According to PBEsol (partly with r2SCAN force constants) + T-matrix and Boltzmann transport, a gallium dopant on a carbon site (GaC) in 3C-carborundum (defect conc. 1E20/cm3, q = +2, 3 unpaired e⁻, excl. free-carrier scattering) (remark: the same calculation in r2SCAN missed its lab check on dopants that give free carriers; leaves out scattering by the defect's spin or reorientation; from a small supercell, whose images affect the defect strongly) has a mean phonon-defect scattering rate from the mass change alone (2 THz) of 0.37 ns⁻¹, a mean phonon-defect scattering rate from the mass change alone (3 THz) of 2.5 ns⁻¹, a mean phonon-defect scattering rate from the mass change alone (4 THz) of 13 ns⁻¹, a mean phonon-defect scattering rate from the mass change alone (6 THz) of 190 ns⁻¹, a mean phonon-defect scattering rate from the mass change alone (8 THz) of 93 ns⁻¹ and a mean phonon-defect scattering rate from the mass change alone (12 THz) of 63 ns⁻¹.